Simulation summary

wurtzite Al0.67Sc0.33N with O on 12.5% of the anion sites and compensating vacancies on 4.17% of the cation sites, stress-free, one quasi-random Al30Sc16N42O6 cell, single domain
functional: r2SCAN
remark: not checked against measurements
elastic stiffness C11: 279 GPa
elastic stiffness C12: 137 GPa
elastic stiffness C13: 115 GPa
elastic stiffness C33: 191 GPa
elastic stiffness C44: 95 GPa

amorphous In-Ga-Zn-O (In:Ga:Zn = 1:1:2), O atom (bonded to 1 In, 1 Ga and 1 Zn at 1.81 to 2.12 Å), melt-quench model no. 4, without defects
functional: HSE06 on r2SCAN geometries
remark: such values missed their lab check; a learned potential made the glass
¹⁷O quadrupolar coupling constant C_Q: 3.86 MHz

H interstitial in amorphous In-Ga-Zn-O (In:Ga:Zn = 2:2:1), 168-atom cell, configuration 4, Fermi energy at the conduction band edge, ½H2 reference
functional: DD-PBE0
remark: a learned potential made the glass; not checked against measurements; includes a lasting rearrangement of the glass
defect formation energy at the lowest-energy site (q = -1, OH beside two trapped electrons): -1.12 eV

homogeneous gas reaction in which MoF6 and SiH2Cl2 swap ligands to yield MoClF5 and SiH2ClF
functional: ωB97M-V//ωB97X-D3(BJ)
Eckart transmission coefficient for the highest-energy transition state at 100 °C: 1
Eckart transmission coefficient for the highest-energy transition state at 200 °C: 1
Eckart transmission coefficient for the highest-energy transition state at 300 °C: 1
Eckart transmission coefficient for the highest-energy transition state at 400 °C: 1

(11-23) twin interface in MoP (WC type)
functional: PBEsol
remark: not checked against measurements
grain boundary energy per unit area: 1.894 J/m²

the gas-phase dissociation CHF2CH2⁻ (in loosely held pieces) → CHF2⁻ + CH2, parent molecule: 2,2-difluoroethyl radical
functional: ωB97M-V//ωB97X-D3(BJ)
remark: not checked against measurements
fragmentation energy at 0 K: 5.55 eV

MgBr⁻ + OH channel of dissociative attachment to MgBr(OH) in the gas phase
functional: ωB97M-V//ωB97X-D3(BJ)
remark: not checked against measurements
thermochemical threshold Eth(0 K): 2.94 eV

monolayer MoS2 + 8.6 H/nm² adsorbed, removal of one surface atom as H2S(g), A = 1.40 nm² per surface cell
functional: RPBE//r2SCAN+rVV10
remark: not checked against measurements; a rebuilt layer, which a real surface needn't reach; an upper bound
lowest removal energy found among the sites, with any ligands supplied by the surface: -1.20 eV

gaseous OsS2, name: osmium disulfide
functional: ωB97M-V without VV10//ωB97X-D3(BJ)
remark: not checked against measurements
isotropic static electronic polarizability: 13.1 Å³

elementary step NH3* → NH2* + H* on Mo(110) precovered with 2.3 cyclopentadienyl groups per nm², lateral cell area: 1.75 nm²
functional: optB88-vdW//rev-vdW-DF2
remark: the same calculation in rev-vdW-DF2 missed its lab check on clean surfaces' barriers
transition-state energy relative to the adsorbed reactant: 0.71 eV
reverse activation energy relative to the separately adsorbed products: 1.63 eV

the gas-phase reaction Mg(EtCp)2 + HF → Mg(EtCp)F + EtCpH
functional: PBE0-D3(BJ)
size of the imaginary frequency along the reaction coordinate at the transition state: 638 cm^-1
transition-state F-H bond length (bond being broken): 1.141 Å
transition-state Mg-C bond length (bond being broken): 3.152 Å
length of the incipient C-H bond at the first-order saddle point: 1.434 Å
length of the incipient Mg-F bond at the first-order saddle point: 1.932 Å

Au (gold) (Fm-3m, No. 225), fully relaxed (110)[001] shear deformation
functional: RPBE
remark: past the first instability in r2SCAN
true (Cauchy) shear stress when sheared by 10.5%: 1.75 GPa
true (Cauchy) shear stress when sheared by 12.2%: 1.87 GPa
true (Cauchy) shear stress when sheared by 14%: 1.93 GPa
true (Cauchy) shear stress when sheared by 15.7%: 1.96 GPa
true (Cauchy) shear stress when sheared by 17.5%: 1.93 GPa
true (Cauchy) shear stress when sheared by 21%: 1.81 GPa

hydrogenated amorphous silicon carbonitride (SiCN:H) with 39% H (modelled as Si36N22C28H54), reaction Si-C + H2 → Si-H + H-C of one molecule with one Si-C bond, at one 1.92 Å bond picked for a low transition state, with the attacked Si bonded to 2 N and 2 C, and the leaving C to 1 H and 3 Si at angles of 93°, 102° and 146° to the bond
functional: PBE0-D3(BJ) on r2SCAN+rVV10 geometries
remark: barely checked against measurements; the glass is a bond-switching model; other bonds change too; probably about 0.2 eV too low, to judge by coupled cluster on molecules
energy of the activated complex relative to the free gas and the bare glass: 1.72 eV
activation energy relative to the molecule's lowest-energy state next to the bond: 1.86 eV

amorphous Si3N4 with 4.3 NH2 and 4.3 NH per nm², reaction Mo(C6H6)2 → Mo(C6H6)* + C6H6 at a full inhibitor layer of acetic acid (bound by AcOH + NH2* → C2H3O2* + NH3; 4.3 per nm²), less one molecule per cell,, 1.16 nm² cell, gas at 10 Pa
functional: transition-state theory on rev-vdW-DF2//r2SCAN+rVV10
remark: not checked against measurements; a structure isn't fully relaxed; its edge-sharing tetrahedra may be unusually reactive; one patch of a glass that a learned potential made; the slab has a lower form; with estimated vibrations
log₁₀ of the net reaction rate per surface site (s⁻¹) at 150 °C, side reactions ignored: -10.5
log₁₀ of the net reaction rate per surface site (s⁻¹) at 250 °C, side reactions ignored: -8.0
log₁₀ of the net reaction rate per surface site (s⁻¹) at 350 °C, side reactions ignored: -6.3

gas-phase ion-pair dissociation e⁻ + SiCl2BrI → SiCl2I⁺ + Br⁻ + e⁻
functional: B2GP-PLYP-D3(BJ)//ωB97X-D3(BJ)
remark: not checked against measurements
thermochemical threshold Eth(0 K): 8.08 eV

ordered Ga0.125Al0.875N (Cm, No. 8), Er(Ga), ordered alloy, elemental reference states for all atomic chemical potentials
functional: rev-vdW-DF2 with HSE06 band edges
remark: the guest's 4f shell is frozen; not checked against measurements
defect formation energy with EF halfway between the VBM and CBM: -0.38 eV
q minimizing the formation energy E_f(q) at EF = Eg/2 above the VBM: 0.00 e

Ge(100)-(2×1), with one H on each dimer atom, etch step (*Ge)GeF3 + H2O(g) → *GeH + GeF3(OH)(g) (H2O breaking the last Ge-Ge back bond; once the site has reacted with 2 HF), 1.28 nm² cell
functional: r2SCAN+rVV10
remark: its k-points omit Γ, so the gap may be too wide
position of the slab's highest filled level prior to reaction, with the vacuum level set to zero: -5.47 eV
vacuum-aligned LUMO level of the starting slab: -3.99 eV

a-HfO2 with an OH site density of 6.7 sites/nm², reaction O-H* + Ru(EtCp)2 → O-Ru(EtCp)* + EtCpH (Ru(EtCp)2 = bis(ethylcyclopentadienyl)ruthenium) at a full inhibitor layer of aniline (bound by aniline + OH* → C6H6N* + H2O; 4.2 per nm²), slab cell with a surface area of 1.19 nm²
functional: rev-vdW-DF2//r2SCAN+rVV10
remark: not checked against measurements; from a constrained structure, not a true saddle; one patch of a glass that a learned potential made
ETS relative to the separated reactants: 4.70 eV
surface reaction barrier starting from the adsorbed state: 5.39 eV
ΔETS, inhibited minus uninhibited surface, each at its best site: 3.89 eV

the reaction N(CH3)2* → CH3NCH2* + H* on Ru(0001)
functional: RPBE//rev-vdW-DF2
transition-state energy relative to the adsorbed reactant: 0.46 eV

amorphous Hf2Si2O5N2, reaction Hf-N + NH3 → Hf-NH2 + H-N of one molecule with one Hf-N bond, at one 2.38 Å bond picked as typical, with the attacked Hf bonded to 4 O and 2 N, and the leaving N to 2 Si and 2 Hf at angles of 94°, 96° and 141° to the bond
functional: r2SCAN+rVV10
remark: this method missed its lab check on reaction energies; a learned potential made the glass; other bonds change too; the search is unsure in glasses with a metal
energy of reaction from the separated gas molecule and glass, negative when energetically favored: 0.66 eV

an isolated pair of neutral Fe and Ga atoms, lowest electronic state found, relative to the separate atoms
functional: scalar-relativistic PBE0
remark: not checked against measurements
pair potential V(r) at r = 0.25 Å: 8511.1 eV
pair potential V(r) at r = 0.3 Å: 5521.4 eV
pair potential V(r) at r = 0.35 Å: 3792.7 eV
pair potential V(r) at r = 0.4 Å: 2588.6 eV
pair potential V(r) at r = 0.45 Å: 1777.7 eV
pair potential V(r) at r = 0.5 Å: 1254.2 eV

InGaZnO4 (amorphous, low density, 5.24 g/cm³), In atom (bonded to 4 O; 2.21 Å from the defect) at an O vacancy (charge +2; the missing O was bonded to 1 In, 1 Ga and 1 Zn; nearest metals In at 2.2 Å, Zn at 2.2 Å, Ga at 2.8 Å, Zn at 3.1 Å and In at 3.5 Å)
functional: r2SCAN
remark: such values missed their lab check, which had only other elements; a learned potential made the glass; includes a lasting rearrangement of the glass
¹¹⁵In C_Q: 257 MHz
quadrupolar asymmetry parameter ηQ: 0.81

alpha-quartz silica, B(Si)–Cu(i), charge -1, spin 1/2, about C2 symmetry, nucleus: O with 1 B at 1.51 Å, 1 Si at 1.61 Å and 1 Cu at 2.07 Å, 2.07 Å from the atom with the most spin, mean of 2 alike
functional: PBEsol on HSE06 geometries
remark: this charge is never the stable one
Fermi contact hyperfine coupling a_iso of ¹⁷O: -16.7 MHz
¹⁷O axial hyperfine parameter b with A∥ = a + 2b: -2.75 MHz
quadrupolar coupling constant χ of oxygen-17: -5.35 MHz
net spin within the atom's Voronoi cell: 0.019 electrons

4H-SiC (P63mc), In on Si's site, 4H polytype, charge 0, spin 1/2, on the hexagonal site of Si, about C1 symmetry, nucleus: Si with 4 C at 1.86 to 1.89 Å, 5.01 Å from the atom with the most spin
functional: PBEsol on HSE06 geometries
net spin within the atom's Voronoi cell: 0.012 electrons

ZrO2 with the monoclinic P21/c structure and dual cation substitution by Sc (3.12%) and Ta (3.12%), zero external stress, random alloy modelled by one Zr30ScTaO64 SQS
functional: PBEsol
remark: not checked against measurements
mean high-frequency relative permittivity: 5.32

gas-phase abstraction pathway from RhCl3 + H to RhCl2 + HCl
functional: transition-state theory with Eckart tunneling on ωB97M-V//ωB97X-D3(BJ)
remark: not checked against measurements; in ωB97M-V at 300 °C it's limited by collisions, so only an upper bound; a ground state's spin is unsure; needs a change of spin, so may be far slower; overstated, as the saddle lies below the reactants
log10 of the reaction probability per collision (100 °C, doublet path, high-pressure limit): 0.0
log10 of the reaction probability per collision (200 °C, doublet path, high-pressure limit): 0.0
log10 of the reaction probability per collision (300 °C, doublet path, high-pressure limit): 0.0
log10 of the reaction probability per collision (400 °C, doublet path, high-pressure limit): 0.0

Nb (niobium) (Im-3m, No. 229), W replacing Nb at the coherent twin interface with (112) twin plane, after shear displacement parallel to the boundary plane, starting from the ideal structure
functional: PBEsol on r2SCAN geometries
remark: not checked against measurements
E_seg at the site nearest the fault plane, negative for binding: 0.130 eV
segregation energy at the lowest-energy site near the fault (negative = bound): 0.023 eV

H-terminated Si(100)-(2×1), one H per surface dimer atom, inhibitor layer of acetic acid (bound by AcOH + H* → C2H3O2* + H2), slab cell with a surface area of 1.18 nm²
functional: optB88-vdW//r2SCAN+rVV10
remark: r2SCAN+rVV10 missed its lab check on layers' densities and losses; this layer may not form
saturation coverage, until sites run out or further molecules gain over 0.5 eV less than the first: 6.8 molecules per nm²

antipolar Pbca phase of HfO2 with 6.25% of the cations replaced by Ce, layer by layer, in adjacent cation planes normal to the b axis of the ferroelectric phase, supercell of Hf30Ce2O64, σij = 0 for all components
functional: PBEsol
min(apc, bpc, cpc): 5.022 Å
middle pseudocubic lattice parameter: 5.070 Å
longest cell edge in the pseudocubic setting: 5.237 Å

reaction Ru(Me-amd)2(CO)* → Ru(Me-amd)2* + CO* on Al-terminated RuAl(100), Me-amd: N,N'-dimethylacetamidinate
functional: harmonic transition-state theory on RPBE//rev-vdW-DF2
log10(k1/s⁻¹), forward step, T = 200 °C: -5.0
log10(k1/s⁻¹), forward step, T = 300 °C: -1.8
log10(k1/s⁻¹), forward step, T = 400 °C: 0.5
log10 of the backward rate constant in site⁻¹ s⁻¹ at 300 °C and unit coverages: 9.2

(CH3)3CNH* → (CH3)3CN* + H* on the Si-terminated tetragonal WSi2(112) surface
functional: harmonic transition-state theory on r2SCAN+rVV10//rev-vdW-DF2
remark: the same calculation in rev-vdW-DF2 missed its lab check on barriers
log10(k1/s⁻¹), forward step, T = 200 °C: -2.1
log10(k1/s⁻¹), forward step, T = 300 °C: 0.4
log10(k1/s⁻¹), forward step, T = 400 °C: 2.2
log10 of the backward rate constant in site⁻¹ s⁻¹ at 300 °C and unit coverages: -0.8

amorphous In-Ga-Zn-O (In:Ga:Zn = 2:1:1), O atom (bonded to 2 Ga and 2 Zn at 1.89 to 2.06 Å), melt-quench model no. 3, without defects
functional: r2SCAN with semicore states
remark: such values missed their lab check; a learned potential made the glass; the sign means little, as η is near 1
¹⁷O quadrupolar coupling constant C_Q: -2.11 MHz